{"compound": "Ti2PtAl3", "space_group": "Cmmm", "method": "PBEsol+DMFT", "largest screened d-shell local moment in the paramagnetic phase [μ_B]": 0.281, "maximum instantaneous local moment of a d shell [μ_B]": 1.647, "quasiparticle mass enhancement": 1.246}
{"compound": "Ce6IrO12", "space_group": "R-3", "method": "SevenNet-l3i5 (machine-learned potential)", "compression modulus [GPa]": 145}
{"compound": "Ba3RuO6", "space_group": "C2/m", "method": "MACE-MPA-0 (machine-learned potential)", "softest optical mode frequency at q = 0 (negative if unstable) [cm⁻¹]": 67.07}
{"compound": "Zr3TiS8", "space_group": "P-43m", "method": "r²SCAN", "calculated energy band gap [eV]": 0.89}
{"compound": "Y3ZrO", "space_group": "Pm-3m", "method": "LDA", "Voigt-Reuss-Hill Poisson ratio ν_VRH": 0.285}
{"compound": "ilmenite-type ZnGeO3", "space_group": "R-3", "method": "r²SCAN", "volume per atom [Å^3/atom]": 9.9}
{"compound": "Lu2Ni2O7", "space_group": "Fd-3m", "method": "HISS", "stiffness matrix element C44 [GPa]": 154.4, "Voigt-Reuss-Hill Poisson ratio ν_VRH": 0.250, "longitudinal wave speed c_L in a polycrystal [km s⁻¹]": 7.110, "polycrystalline shear wave velocity [km s⁻¹]": 4.107, "elastic-constant Debye temperature T_D [K]": 627.3}
{"compound": "Ca2YTe3", "space_group": "P-3m1", "method": "r²SCAN", "calculated density [g/cm³]": 4.913, "mean nearest-neighbor separation [angstrom]": 3.134, "a [angstrom]": 4.429, "cell parameter along the c axis [angstrom]": 10.98, "avg. NN distance at the Te site (6 neighbors) [angstrom]": 3.145}
{"compound": "SnReS4", "space_group": "C2/m", "method": "optB86b-vdW", "average DOS within approximately ±0.2 eV of the Fermi level [states/eV per atom]": 0.689, "spin polarisation near the Fermi level [%]": 42.04, "highest spin magnetic moment among all atomic sites [μ_B]": 0.830}
{"compound": "Ta4Zr3W", "space_group": "P4/mmm", "method": "GGA-PBEsol", "average DOS within approximately ±0.2 eV of the Fermi level [states/eV per atom]": 1.542}
{"compound": "K2MgCl2I2", "space_group": "I4/mmm", "method": "LDA", "compression modulus [GPa]": 24}
{"compound": "CoCuO4", "space_group": "I4_1md", "system": "pressure: 16 GPa", "method": "HSE", "net spin moment [μB/atom]": 0.33}